Simulation summary

With r2SCAN+U, we obtain for Cs₂Cr₂O₅ (I2₁3) a formation energy of -1.96 eV per atom.
With PBE, we obtain for Cs₆OI₂ (P4/mnc) a formation energy of -0.96 eV per atom.
Calculations on LiMnPO₄·6H₂O (R3) with r2SCAN+U+rVV10 yield a formation energy of -1.46 eV per atom.
With r2SCAN, we obtain for LuOF (P21/c) a formation energy of -4.15 eV per atom.
With r2SCAN, we obtain for YPt₂Cu₃ (Imm2) a formation energy of -0.59 eV per atom.
With r2SCAN, we obtain for NaMnPO₄·3H₂O (P3) a formation energy of -1.59 eV per atom.
Calculations on OsPTe (P2₁/c) with r2SCAN yield a formation energy of -0.43 eV per atom.
With HSE06+D3, we obtain for LaBiS₃ (Pnma) a formation energy of -1.48 eV per atom.
Calculations on CsSrBi (F4̄3m) with r2SCAN+rVV10 yield a formation energy of -0.67 eV per atom.
Calculations on BiCdO2Br (I4mm) with optB86b-vdW yield a formation energy of -1.17 eV per atom.
Calculations on LaAuO2 (R-3m) with r2SCAN yield a formation energy of -2.38 eV per atom.
With r2SCAN, we obtain for ScAuSi (P6̄m2) a formation energy of -0.80 eV per atom.
With PBEsol, we obtain for Ca₃HgTl (I4mm) a formation energy of -0.47 eV per atom.
With r2SCAN+rVV10, we obtain for Li₂Cu₃Mn₅Te₁₀ (P2) a formation energy of -0.38 eV per atom.
With PBE, we obtain for Ni₁₂B₆Sb (R3̄m) a formation energy of -0.19 eV per atom.
With r2SCAN, we obtain for Fe2SbO6 (P-421m) a formation energy of -1.51 eV per atom.
Calculations on hexagonal LiCdBO₃ with PBE yield a formation energy of -1.96 eV per atom.
As measured, TiNi3 (hexagonal, P63/mmc) has a formation enthalpy of -33.5 kcal/mol (298 K). Calculations on TiNi3 (R-3m) with PBE yield a formation energy of -0.48 eV per atom.
Calculations on Hg₄AsI₅ (Cmce) with r2SCAN+rVV10 yield a formation energy of -0.29 eV per atom.
With r2SCAN, we obtain for CaVSi₂O₆ (C2/c) a formation energy of -3.01 eV per atom.
Calculations on Mn₃F₈ (P1̄) with r2SCAN+U yield a formation energy of -2.81 eV per atom.
Calculations on LiNiAsO₄ (Cmcm) with r2SCAN+U yield a formation energy of -1.69 eV per atom.
Calculations on Li₃BeO(PO₄) (Pna2₁) with HSE06 yield a formation energy of -2.52 eV per atom.
With r2SCAN, we obtain for Mn₃Ni₃SbAs₂ (P6̄2m) a formation energy of -0.32 eV per atom.